Calculated properties

Ru occupying a Ni site at the coincidence-site-lattice Σ7 (321)[-111] symmetric tilt boundary in CsCl-type NiAl, solute swapped for a Ni atom 1.2 Å from the plane of the boundary, one per 0.92 nm² of boundary area; DFT-r2SCAN (remark: not checked against measurements); segregation energy relative to a substitutional site in bulk NiAl (negative = favorable segregation): -0.11 eV